Relaxed structures from a DFT study of Ge on P's site at the In core of the 90° Shockley partial in InP (F-43m)

They can include metastable forms and reference structures, such as a clean host or a free molecule. Learned potentials proposed many of the starting structures, and made any amorphous part.

The defect in the dipole's cell (GeIn288P287, charge +1), relaxed in r2SCAN:
576
Lattice="20.4103 -20.5032 0.021 22.9027 20.5032 -0.0398 0 0 16.707" pbc="T T T"
P 21.207 -17.525 0.031
In 23.6 -16.655 0.046
P 16.28 -14.11 0.02
P 23.5 -14.095 0.02
In 18.699 -13.251 0.017
In 25.873 -13.179 0.012
P 11.418 -10.679 0.033
In 13.852 -9.834 0.007
In 30.707 -6.42 0.008
In 9.026 -6.259 0.041
P 30.789 -3.855 -0.005
P 37.706 -3.931 -0.002
In 3.983 -2.973 0.038
In 1.109 0.425 0.028
P 36.875 2.927 0
P 7.857 3.087 0.029
In 39.293 3.837 -0.014
P 24.598 6.434 -0.019
P 31.876 6.36 0.041
In 34.303 7.242 0.001
In 27.022 7.289 -0.005
P 19.834 9.81 -0.009
P 27.074 9.853 -0.004
In 15.046 10.634 0.018
In 22.231 10.686 -0.015
In 29.497 10.729 0.015
P 22.192 13.244 -0.014
P 29.508 13.304 0.003
In 17.403 14.026 -0.01
In 24.598 14.105 -0.012
P 24.473 16.66 -0.019
In 19.653 17.49 -0.024
P 9.049 -3.673 0.073
P 3.528 -0.44 0.111
In 31.859 3.782 0.11
P 15.015 13.179 0.077
In 33.193 -3.086 0.281
In 8.357 0.581 0.466
P 33.939 -0.617 0.902
P 36.01 -0.632 1.749
In 10.926 0.61 1.737
P 15.749 -0.456 1.941
P 12.813 -3.837 2.027
In 15.273 -2.983 2.027
In 22.53 -2.972 2.048
P 30.049 -0.489 1.991
P 22.958 -0.431 2.012
In 18.157 0.412 2.005
In 25.394 0.456 1.962
P 18.463 2.96 2.034
P 25.695 3.003 2.043
In 20.865 3.846 2.042
In 13.74 3.874 1.999
P 13.823 6.425 2.049
In 9.031 7.327 2.033
P 17.62 -17.521 2.107
In 20.027 -16.656 2.12
P 19.909 -14.102 2.106
P 27.051 -14.012 2.101
In 15.03 -13.29 2.11
In 22.311 -13.242 2.108
P 15.041 -10.714 2.104
P 22.283 -10.684 2.086
P 29.437 -10.64 2.072
In 31.853 -9.884 2.073
In 10.213 -9.77 2.123
In 17.466 -9.848 2.091
In 24.677 -9.808 2.087
P 17.529 -7.281 2.074
P 24.721 -7.253 2.069
P 31.849 -7.349 2.079
P 10.244 -7.184 2.122
In 12.703 -6.384 2.073
In 19.951 -6.42 2.068
In 27.118 -6.401 2.071
P 20.11 -3.859 2.051
P 5.249 -3.815 2.127
P 27.229 -3.845 2.054
In 36.525 -3.144 2.101
In 29.629 -3.03 2.079
In 40.86 0.436 2.063
P 4.354 2.981 2.119
P 11.347 3.122 2.058
In 35.542 3.711 2.086
In 28.154 3.833 2.062
In 6.695 3.951 2.091
P 35.503 6.307 2.077
P 20.986 6.4 2.062
P 28.234 6.399 2.077
In 16.219 7.246 2.059
In 30.67 7.243 2.133
In 23.39 7.28 2.068
P 16.242 9.792 2.096
P 23.435 9.837 2.075
P 30.704 9.824 2.102
In 18.633 10.654 2.078
In 25.848 10.7 2.08
P 18.593 13.206 2.087
P 25.824 13.259 2.078
In 20.98 14.082 2.076
In 28.241 14.132 2.084
P 20.851 16.637 2.066
In 23.239 17.51 2.068
P 22.859 20.056 2.088
In 34.233 -6.538 2.211
In 7.671 -2.888 2.16
In 4.661 0.424 2.229
P 33.026 2.885 2.249
P 34.175 -4.002 2.402
P 7.053 -0.405 2.428
In 32.353 0.417 2.642
P 12.137 -0.39 3.851
In 14.545 0.431 3.978
In 28.83 0.435 4.026
In 37.092 0.419 4.003
P 16.461 -3.839 4.142
P 23.692 -3.842 4.137
In 18.917 -3.002 4.137
In 26.095 -2.973 4.14
In 11.615 -2.897 4.095
P 19.343 -0.46 4.091
P 26.441 -0.427 4.106
P 39.572 -0.447 4.079
In 21.779 0.437 4.105
P 14.895 2.969 4.083
P 22.054 2.988 4.129
In 17.29 3.83 4.111
In 39.287 3.822 4.148
In 24.481 3.861 4.131
In 10.188 4.031 4.118
P 17.392 6.383 4.148
P 10.22 6.554 4.134
In 19.79 7.248 4.147
In 12.638 7.29 4.125
In 19.649 17.518 4.142
P 21.21 -17.525 4.215
In 23.604 -16.657 4.226
P 16.275 -14.123 4.193
P 23.493 -14.103 4.203
In 18.693 -13.261 4.192
In 25.876 -13.22 4.204
P 11.419 -10.69 4.204
P 18.68 -10.701 4.176
P 25.844 -10.673 4.18
In 13.844 -9.817 4.193
In 21.09 -9.838 4.174
In 28.238 -9.843 4.164
P 21.146 -7.278 4.154
P 28.249 -7.305 4.16
P 13.889 -7.242 4.186
In 30.665 -6.583 4.174
In 16.328 -6.406 4.158
In 23.547 -6.399 4.155
In 9.034 -6.249 4.208
P 30.649 -4.06 4.151
P 37.713 -3.91 4.203
P 9.06 -3.642 4.227
In 3.958 -2.987 4.206
In 1.106 0.428 4.227
P 29.346 2.954 4.173
P 36.845 2.96 4.158
P 7.834 3.117 4.182
P 24.6 6.421 4.15
P 31.871 6.351 4.246
In 34.305 7.227 4.172
In 27.023 7.283 4.161
P 12.641 9.828 4.153
P 19.826 9.801 4.163
P 27.076 9.85 4.166
In 15.05 10.612 4.19
In 22.223 10.676 4.163
In 29.5 10.731 4.182
P 22.183 13.232 4.164
P 29.512 13.311 4.171
In 17.402 14.039 4.181
In 24.587 14.092 4.163
P 24.455 16.646 4.159
P 3.499 -0.455 4.307
In 31.844 3.772 4.332
P 15.033 13.15 4.252
In 32.937 -3.122 4.48
In 8.254 0.588 4.47
P 32.261 -0.633 5.117
In 10.777 0.654 5.695
P 30.181 -0.625 5.934
P 15.693 -0.456 6.112
In 13.742 3.895 6.129
P 17.544 -7.275 6.238
P 24.711 -7.266 6.247
In 19.964 -6.419 6.241
In 27.109 -6.431 6.249
P 20.121 -3.859 6.218
P 27.197 -3.88 6.238
In 29.592 -3.118 6.224
In 15.243 -3.008 6.242
In 22.539 -2.973 6.226
P 36.134 -0.507 6.15
P 22.924 -0.43 6.208
In 18.179 0.417 6.162
In 40.81 0.418 6.183
In 25.34 0.469 6.215
P 18.449 2.969 6.211
P 25.669 3.011 6.231
P 11.365 3.097 6.173
In 20.869 3.843 6.217
In 28.115 3.86 6.233
P 13.817 6.433 6.213
P 20.982 6.399 6.236
In 9.032 7.33 6.234
In 16.218 7.251 6.234
In 23.392 7.27 6.238
P 23.43 9.827 6.25
In 20.98 14.089 6.249
P 20.846 16.647 6.235
In 23.237 17.515 6.246
P 17.594 -17.534 6.282
In 20.009 -16.671 6.299
P 19.897 -14.115 6.285
P 27.066 -14.049 6.3
In 15.074 -13.252 6.285
In 22.3 -13.253 6.288
P 15.063 -10.689 6.273
P 22.277 -10.695 6.266
P 29.438 -10.637 6.26
In 31.854 -9.874 6.27
In 10.217 -9.776 6.292
In 17.484 -9.837 6.263
In 24.668 -9.818 6.265
P 31.85 -7.334 6.284
P 10.234 -7.186 6.294
In 12.673 -6.324 6.264
P 5.215 -3.844 6.291
P 12.733 -3.728 6.271
In 36.518 -3.055 6.277
In 7.626 -2.936 6.3
P 4.37 2.984 6.301
In 35.634 3.834 6.287
In 6.731 3.904 6.296
P 28.222 6.418 6.258
P 35.552 6.394 6.263
In 30.656 7.266 6.31
P 16.239 9.794 6.279
P 30.699 9.84 6.278
In 18.635 10.646 6.251
In 25.844 10.685 6.254
P 18.6 13.195 6.26
P 25.811 13.244 6.252
In 28.227 14.105 6.254
P 22.834 20.06 6.263
In 34.243 -6.529 6.356
In 4.641 0.431 6.396
P 33.212 2.934 6.432
P 34.198 -3.986 6.478
P 7.027 -0.445 6.482
In 33.849 0.46 6.822
P 10.801 -0.373 8.142
P 26.644 -0.42 8.222
In 29.133 0.444 8.171
In 37.365 0.395 8.191
In 15.066 0.66 8.238
In 28.261 -9.786 8.343
P 21.152 -7.274 8.331
P 13.9 -7.249 8.326
P 28.301 -7.237 8.342
In 16.342 -6.429 8.326
In 23.553 -6.392 8.333
P 16.493 -3.863 8.298
P 30.788 -3.859 8.349
P 23.708 -3.832 8.313
In 18.94 -3.004 8.305
In 11.315 -2.919 8.303
In 26.111 -2.947 8.319
P 19.328 -0.458 8.261
P 39.752 -0.462 8.322
In 21.75 0.442 8.283
P 22.048 2.989 8.309
P 29.382 2.985 8.299
P 14.885 3.136 8.293
In 39.291 3.829 8.345
In 17.342 3.892 8.305
In 24.473 3.873 8.318
In 10.239 3.961 8.265
P 17.406 6.428 8.33
P 24.588 6.426 8.333
P 10.232 6.492 8.309
In 12.641 7.263 8.307
In 19.813 7.27 8.328
In 27.013 7.274 8.348
P 12.648 9.799 8.327
P 19.833 9.82 8.344
P 27.056 9.835 8.349
In 22.233 10.689 8.339
P 22.191 13.247 8.34
In 17.402 14.023 8.345
In 24.598 14.105 8.343
P 24.474 16.661 8.335
In 19.654 17.487 8.335
P 21.217 -17.529 8.387
In 23.609 -16.657 8.404
P 16.282 -14.12 8.374
P 23.501 -14.099 8.378
In 18.699 -13.258 8.375
In 25.878 -13.193 8.371
P 11.416 -10.675 8.387
P 18.682 -10.698 8.353
P 25.867 -10.643 8.353
In 13.846 -9.824 8.356
In 21.092 -9.835 8.353
In 8.972 -6.356 8.389
In 30.708 -6.425 8.361
P 37.706 -3.934 8.354
P 8.887 -3.787 8.405
In 3.983 -2.975 8.393
In 1.122 0.422 8.409
P 36.872 2.925 8.357
P 7.918 2.992 8.369
P 31.876 6.361 8.395
In 34.304 7.243 8.355
In 15.044 10.629 8.37
In 29.478 10.695 8.369
P 15.013 13.175 8.431
P 29.458 13.261 8.354
P 3.555 -0.44 8.513
In 8.273 0.432 8.5
In 31.861 3.783 8.464
In 33.192 -3.089 8.636
P 33.933 -0.62 9.257
P 36.002 -0.636 10.108
P 12.75 -3.766 10.309
P 15.783 -0.465 10.343
P 30.046 -0.489 10.345
P 22.966 -0.43 10.341
In 25.401 0.457 10.304
In 11.526 0.679 10.277
P 27.07 -14.056 10.443
P 15.046 -10.724 10.438
P 22.285 -10.686 10.442
P 29.437 -10.643 10.423
In 17.469 -9.856 10.438
In 31.855 -9.889 10.429
In 24.676 -9.806 10.437
P 31.849 -7.353 10.433
P 17.539 -7.29 10.415
P 24.722 -7.252 10.423
In 12.679 -6.353 10.392
In 19.959 -6.425 10.414
In 27.118 -6.399 10.425
P 20.123 -3.862 10.392
P 27.23 -3.844 10.409
In 15.254 -3.013 10.358
In 22.541 -2.97 10.395
In 29.629 -3.03 10.432
In 18.237 0.425 10.371
In 40.878 0.436 10.429
P 18.462 2.978 10.394
P 25.697 3.004 10.393
P 11.351 3.168 10.415
In 35.539 3.711 10.441
In 28.155 3.834 10.414
In 6.748 3.899 10.445
In 20.877 3.854 10.4
P 35.5 6.307 10.431
P 20.989 6.408 10.417
P 28.234 6.399 10.431
P 13.82 6.46 10.415
In 9.031 7.327 10.387
In 16.23 7.26 10.431
In 23.395 7.285 10.423
P 23.438 9.843 10.429
In 18.637 10.659 10.436
In 25.851 10.707 10.436
P 18.597 13.211 10.443
P 25.829 13.269 10.435
In 20.986 14.086 10.433
In 28.248 14.14 10.449
P 20.861 16.641 10.423
In 23.253 17.512 10.429
P 17.629 -17.522 10.463
In 20.038 -16.661 10.477
P 19.911 -14.106 10.462
In 15.029 -13.298 10.456
In 22.312 -13.245 10.464
In 10.214 -9.773 10.483
P 10.231 -7.184 10.478
P 5.256 -3.8 10.491
In 36.523 -3.147 10.456
In 7.678 -2.899 10.543
P 4.393 2.974 10.463
In 13.767 3.931 10.454
In 30.671 7.242 10.489
P 16.243 9.802 10.453
P 30.703 9.823 10.459
P 22.883 20.058 10.468
In 34.232 -6.541 10.566
In 4.842 0.434 10.561
P 33.025 2.885 10.603
P 7.328 -0.35 10.734
P 34.173 -4.005 10.757
In 32.349 0.418 10.997
P 12.368 -0.461 12.311
P 19.396 -0.463 12.443
P 39.571 -0.447 12.431
In 21.817 0.441 12.445
In 28.826 0.435 12.379
In 37.092 0.421 12.354
P 16.275 -14.122 12.543
In 18.693 -13.26 12.544
In 25.882 -13.223 12.537
P 18.679 -10.7 12.529
P 25.846 -10.675 12.523
In 13.847 -9.829 12.518
In 21.089 -9.836 12.526
In 28.238 -9.84 12.516
P 13.896 -7.259 12.477
P 21.144 -7.275 12.508
P 28.248 -7.303 12.513
In 30.665 -6.582 12.527
In 16.332 -6.416 12.491
In 23.545 -6.396 12.508
P 30.647 -4.06 12.505
P 16.474 -3.849 12.454
P 23.69 -3.838 12.491
In 11.649 -2.96 12.484
In 18.928 -3 12.471
In 26.093 -2.97 12.494
P 26.436 -0.424 12.457
In 14.739 0.447 12.484
P 14.914 2.994 12.497
P 22.067 2.994 12.482
P 29.345 2.954 12.527
P 36.847 2.962 12.51
In 17.314 3.846 12.498
In 39.29 3.823 12.499
In 24.49 3.868 12.483
P 17.403 6.397 12.514
P 24.606 6.428 12.504
P 10.226 6.558 12.481
In 34.303 7.227 12.527
In 12.642 7.299 12.513
In 19.803 7.259 12.508
In 27.028 7.291 12.515
P 12.642 9.835 12.512
P 19.835 9.812 12.519
P 27.081 9.86 12.521
In 22.233 10.688 12.52
In 29.505 10.742 12.539
P 22.198 13.245 12.52
P 29.522 13.325 12.532
In 17.404 14.041 12.536
In 24.604 14.109 12.525
P 24.484 16.665 12.52
In 19.652 17.52 12.496
P 21.235 -17.529 12.563
In 23.63 -16.666 12.577
P 23.503 -14.109 12.551
P 11.418 -10.69 12.562
In 9.044 -6.238 12.579
P 37.715 -3.908 12.557
P 9.079 -3.625 12.608
In 3.992 -2.968 12.585
P 3.65 -0.42 12.646
In 1.212 0.429 12.568
P 7.851 3.093 12.565
In 10.183 4.039 12.551
P 31.87 6.351 12.601
In 15.053 10.616 12.552
P 15.035 13.152 12.608
In 31.842 3.772 12.687
In 32.934 -3.121 12.834
In 8.437 0.597 12.923
P 32.256 -0.632 13.473
In 10.947 0.587 14.189
P 30.174 -0.624 14.288
P 15.865 -0.482 14.527
P 36.13 -0.506 14.499
In 18.25 0.415 14.538
In 40.831 0.425 14.516
P 17.601 -17.528 14.631
In 20.019 -16.67 14.642
P 19.9 -14.112 14.635
P 27.064 -14.018 14.639
In 22.304 -13.252 14.635
In 15.073 -13.247 14.634
P 15.059 -10.684 14.616
P 22.276 -10.693 14.618
P 29.44 -10.629 14.61
In 31.855 -9.864 14.629
In 17.48 -9.831 14.613
In 24.668 -9.817 14.61
P 17.535 -7.269 14.587
P 24.708 -7.264 14.599
P 31.851 -7.326 14.638
In 12.712 -6.398 14.586
In 19.955 -6.413 14.592
In 27.107 -6.43 14.603
P 12.83 -3.85 14.575
P 20.111 -3.853 14.568
P 27.192 -3.879 14.593
In 29.588 -3.118 14.579
In 36.518 -3.052 14.629
In 15.291 -2.997 14.565
In 22.531 -2.969 14.578
P 22.927 -0.426 14.567
In 25.341 0.471 14.571
P 18.482 2.968 14.574
P 25.671 3.014 14.585
P 11.367 3.114 14.556
In 35.635 3.835 14.639
In 13.753 3.886 14.591
In 20.884 3.852 14.576
In 28.116 3.863 14.587
P 13.828 6.432 14.581
P 20.996 6.408 14.592
P 28.223 6.422 14.611
P 35.553 6.394 14.616
In 9.037 7.338 14.589
In 16.224 7.251 14.608
In 23.402 7.282 14.594
P 16.245 9.796 14.638
P 23.445 9.841 14.605
P 30.7 9.844 14.633
In 18.639 10.649 14.609
In 25.859 10.706 14.611
P 18.605 13.198 14.614
P 25.839 13.268 14.611
In 20.985 14.094 14.604
In 28.258 14.146 14.623
P 20.852 16.651 14.587
In 23.243 17.521 14.6
P 22.863 20.068 14.574
In 10.216 -9.769 14.652
P 10.248 -7.182 14.656
In 34.244 -6.525 14.71
P 5.28 -3.797 14.662
In 7.7 -2.849 14.727
P 4.372 2.978 14.658
In 6.71 3.942 14.653
In 30.656 7.271 14.665
P 34.199 -3.983 14.831
In 4.784 0.433 14.785
P 33.212 2.936 14.785
P 7.208 -0.341 14.988
In 33.848 0.462 15.175
Ge 12.077 -0.359 16.351
In 14.548 0.401 16.536
In 29.127 0.444 16.528
In 37.37 0.397 16.533
P 19.358 -0.461 16.648
P 26.636 -0.419 16.582
P 14.909 2.961 16.643
P 18.677 -10.69 16.707
P 25.865 -10.631 16.703
In 21.088 -9.83 16.705
In 28.263 -9.785 16.696
P 13.907 -7.271 16.69
P 21.142 -7.268 16.685
P 28.301 -7.236 16.694
In 16.338 -6.421 16.683
In 23.547 -6.393 16.687
P 16.494 -3.863 16.659
P 23.698 -3.83 16.669
In 18.931 -3 16.662
In 11.589 -2.88 16.654
In 26.103 -2.947 16.674
P 39.759 -0.458 16.653
In 21.76 0.443 16.654
P 22.061 2.991 16.667
P 29.38 2.984 16.654
In 17.289 3.831 16.657
In 24.48 3.879 16.674
In 10.218 3.973 16.667
P 17.406 6.385 16.684
P 10.233 6.51 16.661
In 12.644 7.27 16.67
In 19.8 7.256 16.681
P 12.65 9.807 16.682
